Calculated properties

reaction Ge(GeH$_3$)$_2$(SiH$_3$)-H + F⁻ (Ge-H cleavage, aqueous, SiGe cluster model), with 3 extra water molecules treated explicitly, 1 mol L⁻¹ etchant, direct pathway involving no adduct by LC-ωPBE-D3(BJ)/SMD//B3LYP-D4 (remark: this method missed its lab check; the change with temperature is unreliable; ωB97M-V's barriers for Ge and SiGe are far above those from measured etch rates) => log10 of the Eyring rate per bond in s⁻¹ (80 °C, 1 mol/L of etchant) -15.6
an isolated pair of neutral Y and Lu atoms, lowest electronic state found, spin-unrestricted by scalar-relativistic r²SCAN => expectation value of S² (0.35 Å apart) 2.01, expectation value of S² (0.4 Å apart) 2.01, expectation value of S² (0.45 Å apart) 2.01, expectation value of S² (0.5 Å apart) 2.15, expectation value of S² (0.6 Å apart) 2.07, expectation value of S² (0.7 Å apart) 2.02
reaction Rh(CH3C(O)CHC(CH2)O)(cod)* → Rh(cod)* + CH3C(O)CHC(CH2)O* on Rh(111), cod: 1,5-cyclooctadiene by harmonic transition-state theory on r²SCAN+rVV10//rev-vdW-DF2 (remark: the same calculation in rev-vdW-DF2 missed its lab check on barriers; the slab's lower magnetic state isn't used) => log10 of the forward rate constant in s⁻¹ (200 °C) 10.0, log10 of the forward rate constant in s⁻¹ (300 °C) 10.8, log10 of the forward rate constant in s⁻¹ (400 °C) 11.4, log10 of the backward rate constant in s⁻¹ (300 °C, per site at unit coverages) 10.3
amorphous ternary oxide containing indium and gallium in a mole ratio of 3 to 1, O atom (bonded to 3 In; 1.91 Å from the defect) at an O vacancy holding two H (charge +2; as one H on metal and a hydroxyl; the missing O was bonded to 3 In; nearest metals In at 1.8 Å, In at 2.2 Å, In at 2.3 Å, In at 3.7 Å and In at 3.7 Å) by LAK on r²SCAN geometries (remark: such values missed their lab check; a learned potential made the glass) => quadrupole coupling C_Q of ¹⁷O 4.55 MHz
amorphous Al2O3 with 7.2 OH per nm², trimethylaluminium adsorbed on a full inhibitor layer of (dimethylamino)trimethylsilane (bound by SiMe3(NMe2) + H* → SiC3H9* + C2H7N; 2.7 per nm²), 1.11 nm² cell by r²SCAN+rVV10 (remark: not checked against measurements; one patch of a glass that a learned potential made; the slab has a lower form) => molecular adsorption energy (negative if bound) -0.90 eV
0.25 ML O(hcp)/Ru(0001)-(2×2), surface Ru atom (bonded to 9 Ru, and to N of the adsorbate; 1.1 Å below the adsorbate-free surface's top heavy atom; one of 2 alike) beside intact adsorbed Zr(NMe2)4, adsorbate coverage of 0.99 per nm² by RPBE ΔSCF on r²SCAN+rVV10 geometries (remark: its lab check passed, but had no case like this) => core-level Ru 3d5/2 binding energy (from the Fermi level, calibrated to one measured line) 279.71 eV, core-level Ru 3d5/2 binding-energy shift (relative to the substrate's own line) -0.28 eV
Ti(0001) with 5.1 Cl per nm² on its terrace, etch step *TiCl2 + *Cl → TiCl3(g) (the Ti is an adatom, and takes Cl from the terrace), 1.19 nm² cell by rev-vdW-DF2//r²SCAN+rVV10 (remark: not checked against measurements; its electronic state is in doubt; r2SCAN+rVV10's magnetism here may be an artefact; the open-shell product is less sure) => reaction energy (to the separated products) 5.01 eV
Si$_2$H$_6$* → SiH$_3$SiH$_2$* + H* on Mo(110) precovered with 10.7 Si/nm², slab area 1.12 × 10⁻¹⁴ cm² per cell by optB88-vdW//rev-vdW-DF2 (remark: not checked against measurements) => reaction energy (each species adsorbed separately) -1.04 eV
gas-phase reaction GaH2(CF3) → GaH + CHF3 by transition-state theory on r²SCAN-D4//PBE0-D3(BJ) (remark: not checked against measurements) => log10 of the high-pressure rate constant in s⁻¹ (200 °C) -11.2, log10 of the high-pressure rate constant in s⁻¹ (300 °C) -6.9, log10 of the high-pressure rate constant in s⁻¹ (400 °C) -3.8
bond breaking in a free CN molecule to give neutral N and C atoms, parent molecule: cyano radical by B2GP-PLYP-D3(BJ)//ωB97X-D3(BJ) (remark: not checked against measurements) => bond dissociation energy at 0 K 7.45 eV
platinum (space group Fm-3m), isolated 2.26 nm thick (111) slab, 10 monolayers by RPBE on rescaled PBEsol geometries => density of states at the Fermi level 2.39 states/(eV atom)
LuAlSi (space group Cmcm), r²SCAN geometry, a < c < b setting by HSE06 => product ρλ of resistivity and mean free path (constant mean free path, along a) 12.5 ×10⁻¹⁶ Ω m², product ρλ of resistivity and mean free path (constant mean free path, along b) 30.1 ×10⁻¹⁶ Ω m², product ρλ of resistivity and mean free path (constant mean free path, along c) 21.1 ×10⁻¹⁶ Ω m², product ρλ of resistivity and mean free path (constant mean free path, from the conductivity's mean over directions) 18.7 ×10⁻¹⁶ Ω m²
surface reaction NO(ads) → N(ads) + O(ads) on Si-terminated Mo$_5$Si$_3$(110) by harmonic transition-state theory on optB88-vdW//rev-vdW-DF2 (remark: the same calculation in rev-vdW-DF2 missed its lab check on barriers) => log10 of the forward rate constant in s⁻¹ (200 °C) 10.9, log10 of the forward rate constant in s⁻¹ (300 °C) 11.3, log10 of the forward rate constant in s⁻¹ (400 °C) 11.7, log10 of the backward rate constant in s⁻¹ (300 °C, per site at unit coverages) -12.7
a Si dangling bond (backed by two Si and one O) near the interface of HfSiO4 on Si(001), 0.6 Å into the Si from interface 2, the lower (001) face of Si against HfSiO4, total charge 0, reaction: Si• + HF → Si-F + H by LC-ωPBE + transition-state theory with a kT/h prefactor (remark: one path at one site in one model; the released atom ends up bonded, not free; an end point may not be fully relaxed; more than one step, with one saddle converged; not checked against measurements) => log10 of the zero-point-corrected reverse rate per second (at 125 °C) -14.9, log10 of the zero-point-corrected reverse rate per second (at 400 °C) -3.3
freestanding (001)-oriented nonpolar Pbcn ZrO$_2$ thin film with a thickness of 4 cation layers, bare slab, Miller indices for a 5.0 × 5.6 × 5.2 Å cell by one-shot HSE06 on r²SCAN+rVV10 orbitals and geometries (remark: not checked against measurements; the Pbcn crystal isn't quite a minimum; the film left that phase as it relaxed, and what it became depends on the search) => excess energy per surface area (mean of both faces, relative to the crystal) 1.307 J/m², energy relative to the bulk monoclinic (P21/c) phase 684.4 meV per cation
gaseous Ti(OMe)4(OH2)⁺, doublet, cation of: aquatetramethoxotitanium by ωB97X-D3(BJ) => Hirshfeld charge on the Ti atom 0.65 e, least positive Hirshfeld charge on one methoxo ligand -0.08 e, most positive Hirshfeld charge on one methoxo ligand 0.29 e, Hirshfeld charge on the aqua ligand 0.30 e, Hirshfeld spin population on the Ti atom -0.01, lowest Hirshfeld spin population on one methoxo ligand 0.01
amorphous InGaZnO4, In atom (bonded to 5 O; to 6 O without the defect; 2.73 Å from the defect) at an O vacancy holding two H (charge +2; as one H on metal and a hydroxyl; the missing O was bonded to 2 In and 1 Zn; nearest metals In at 2.0 Å, In at 2.3 Å, Zn at 2.7 Å, Ga at 3.4 Å and Ga at 3.6 Å) by r2SCAN (remark: not checked against measurements; a learned potential made the glass; the structure isn't a minimum in HSE06; without the cell's charged background, about 0.2 eV higher per unit of positive charge; with the core hole its sign may differ) => initial-state In 1s binding-energy shift (relative to its element's mean in the defect-free film) -0.21 eV, initial-state In 1s binding-energy shift (relative to the same atom without the defect) -0.14 eV
α-quartz silicon dioxide, substitutional selenium impurity at the oxygen site, defect charge +1, electron spin 1/2, point symmetry ~C1 by r²SCAN on HSE06 geometries => net spin on all the O atoms 0.22 electrons, net spin on all the Se atoms 0.78 electrons, net spin on all the Si atoms -0.01 electrons
H-terminated Si(100)-(2×1) (one H per dimer atom) vs. a-SiO$_2$ (4.1 OH/nm²), initial uptake of HfCl4 after the inhibitor trimethoxy(propyl)silane (100 Pa; a layer with a one-molecule gap in each cell wherever it stays), precursor pressure of 10 Pa by transition-state theory on r²SCAN+rVV10 (no better than guessing on published processes) (remark: this method missed its lab check on sticking probabilities; first steps on ideal surfaces, not a film's selectivity; one patch of a glass that a learned potential made; the limits are for a further step that takes 1 s or no time; the slab has a lower form; this approach missed its lab check on selectivity) => lower limit of log10 of the uptake rate on H-terminated Si over that on SiO2 (150 °C) -20.1, lower limit of log10 of the uptake rate on H-terminated Si over that on SiO2 (250 °C) -17.1, lower limit of log10 of the uptake rate on H-terminated Si over that on SiO2 (350 °C) -15.0, upper limit of log10 of the uptake rate on H-terminated Si over that on SiO2 (150 °C) -13.7, upper limit of log10 of the uptake rate on H-terminated Si over that on SiO2 (250 °C) -11.9, upper limit of log10 of the uptake rate on H-terminated Si over that on SiO2 (350 °C) -10.7
gaseous InMe(SH), name: methyl(sulfanyl)indium by ωB97M-V without VV10//ωB97X-D3(BJ) => dipole moment 2.10 D
HBr adsorbed on Si-terminated C54-TiSi2(111) precovered with 18.4 Si per nm², 1.36 nm² cell by rev-vdW-DF2 (remark: this method missed its lab check on clean surfaces; the surface itself rearranges; the layer rearranges into a lower form than its reference; an adsorbed state may be short-lived; the layer is metastable) => adsorption energy (negative if bound) -0.89 eV, change in adsorption energy from the clean surface (positive if weaker) -0.63 eV
aqueous-phase conversion of [BF$_3$(OH)]⁻ to [BF$_4$]⁻ by HF with release of H$_2$O by r²SCAN-D4/SMD//B3LYP-D4 with 12 explicit outer waters (remark: not checked against measurements, and ωB97M-V/SMD's mean absolute error on binding constants is 1.8 log units) => log10 of the equilibrium constant at 25 °C 1.8
neutral Zn atom interacting with a neutral Ge atom in vacuum, lowest state found, E(AB) − E(A) − E(B) by scalar-relativistic r²SCAN (remark: not checked against measurements) => interaction energy (2 Å apart) -0.261 eV, interaction energy (2.2 Å apart) -0.890 eV
wurtzite GaN with Sc on 33.3% of the cation sites, with the dopants confined to every second basal plane, stress-free, Ga32Sc16N48 cell, single domain by PBEsol (remark: not checked against measurements) => elastic constant C11 275 GPa, elastic constant C12 125 GPa, elastic constant C13 116 GPa, elastic constant C33 248 GPa, elastic constant C44 63 GPa
single P-for-Rh substitution 0.2 Å under the mixed Al–Rh termination of RhAl(110), structural relaxation displaces phosphorus from the site by BEEF-vdW on rescaled rev-vdW-DF2 geometries (remark: the same calculation in rev-vdW-DF2 missed its lab check on pure metals) => substitution energy (P taken from gaseous PH3 minus 3/2 H2, Rh returned to solid Rh) 1.51 eV, segregation energy (from the like site 4.3 Å deep, negative if this site is favored) -1.86 eV
gaseous AsEt3⁺, doublet, cation of: triethylarsine by ωB97X-D3(BJ) => As-C distance (center to ligand) 1.925 Å, C-As-C angle 111 degrees
neutral Ir atom interacting with a neutral Hg atom in vacuum, lowest state found, E(AB) − E(A) − E(B) by scalar-relativistic ωB97M-V (remark: not checked against measurements; lacks spin-orbit coupling, which matters here) => interaction energy (2 Å apart) 3.826 eV, interaction energy (2.2 Å apart) 1.043 eV, interaction energy (2.4 Å apart) -0.089 eV, interaction energy (2.6 Å apart) -0.455 eV
clean Co(0001) compared with amorphous HfO$_2$ with an OH density of 6.7 nm⁻², initial uptake of tetrakis(dimethylamido)hafnium after the inhibitor (dimethylamino)trimethylsilane (100 Pa; a layer with a one-molecule gap in each cell wherever it stays), precursor pressure of 10 Pa by transition-state theory on optB88-vdW//r²SCAN+rVV10 (no better than guessing on published processes) (remark: r2SCAN+rVV10 missed its lab check on sticking probabilities; first steps on ideal surfaces, not a film's selectivity; one patch of a glass that a learned potential made; the limits are for a further step that takes 1 s or no time; this approach missed its lab check on selectivity; uptake on Co(0001) may be too high; uptake on HfO2 is rough) => lower limit of log10 of the uptake rate on Co(0001) over that on HfO2 (150 °C) -1.5, upper limit of log10 of the uptake rate on Co(0001) over that on HfO2 (150 °C) 0.0
polar dissociation of an isolated GaBr$_3$(CO) molecule to GaBr$_2$(CO)⁺ and Br⁻ by electron impact by CCSD(T)//ωB97X-D3(BJ) (remark: not checked against measurements) => thermochemical threshold energy at 0 K 7.62 eV
clean MgO(100) surface, N atom (bonded to 2 C and Si) of intact adsorbed SiH3(NiPr2), adsorbate coverage of 0.71 per nm² by r²SCAN+rVV10 => shortest bond length N-C 1.48 Å, longest bond length N-C 1.49 Å, bond length N-Si 1.76 Å, height above the adsorbate-free surface's top heavy atom 2.9 Å
third intermediate in the aqueous cleavage of the Si-N bond of Si(OH)2F-NHSiH3 (a cluster model of silicon nitride) by water (helped by H3PO4), 3 further explicit waters, etchant at 1 mol/L, associative path; at this point: adduct by ωB97M-V/SMD//B3LYP-D4 => Si-N Wiberg bond order (bond to the leaving group) 0.43, intrinsic atomic orbital charge on the central Si 1.91 e, intrinsic atomic orbital charge on the leaving N -0.94 e
P21/c Hf$_{0.5}$Zr$_{0.5}$O$_2$ co-doped with 6.25% Gd and 3.12% Ce on the cation sublattice, charge-compensated by vacancies on 1.56% of O sites, stress-free, Zr$_{15}$Hf$_{14}$Gd$_2$CeO$_{63}$ SQS supercell, one configuration by LDA (remark: not checked against measurements) => shortest edge of the pseudocubic cell 5.121 Å, middle edge of the pseudocubic cell 5.181 Å, longest edge of the pseudocubic cell 5.268 Å